Calculated properties

crystal	symmetry	method	calculated band gap [eV]
ScB₃N₄	#215	SCAN	3.3